First-principles data

With rVV10, we obtain for PtWSe2Te2 (space group P-3m1, No. 164) a frequency of the lowest Γ-point optical mode (negative values denote imaginary frequencies) of 23.48 1/cm.

Calculations on Al2Zr2Se3S3 (space group Pm) with rev-vdW-DF2 yield a DOS within ~0.2 eV of E_F of 0.390 states/eV per atom.

With HSE06, we obtain for La2InGa (space group P4/mmm) a formation energy of -0.63 eV/atom.

With LDA, we obtain for SrPb2Se3 (space group Immm) a theoretical bandgap of 1.09 eV.

Calculations on Co4Pt5Cd (space group P4/mmm) with r2SCAN yield an atomic volume of 14.1 Å³ per atom.

Calculations on ordered Ba0.25Sr0.75O2 (space group Fmmm, No. 69) (ε_[001] = -1%, uniaxial) with r2SCAN yield an E(ε) − E(0) of 1.066 meV atom⁻¹ and a uniaxial tensile stress (negative in compression) of -1.935 GPa.

With HSE12s, we obtain for PdFe7 (space group I4/mmm, No. 139) a magnetic moment per atom of 2.74 μ_B/atom.

With PBEsol, we obtain for SnGa2Mn5 (space group I-4m2, No. 119) (remark: not the ground state) a DOS within ~0.4 eV of E_F of 0.978 states/eV per atom and a maximum spin magnetic moment on a single atom of 2.849 μB.

Calculations on GeBiS (space group C2/m, No. 12) (fixed GeSbS cell) with vdW-DF-cx yield a DOS within ~0.2 eV of E_F of 0.168 states/eV per atom.

With rev-vdW-DF2, we obtain for VPt3Se6Te2 (space group P3m1) (remark: doubtful: the cells may differ in a second way, such as a distortion that only some of them made, so their differences needn't come from the stated change) a DOS within ~0.4 eV of E_F of 0.477 states/eV per atom.

Calculations on RhC6N6H3 (space group P-31m, No. 162) with MGGAC (remark: doubtful) yield a CBM effective mass of 2.11 m₀.

Calculations on Cu3Ag3Co2 (space group Amm2, No. 38) with MACE-MPA-0 (machine-learned potential) yield a Voigt–Reuss–Hill shear modulus of 41.53 GPa, an aggregate Young's modulus Y (VRH) of 111.2 GPa, a Poisson's ratio (Hill) of 0.339, an isotropic aggregate V_P of 4.275 km s⁻¹, a S-wave velocity of the polycrystalline material of 2.112 km s⁻¹ and a θ_D from elastic constants of 292.2 K.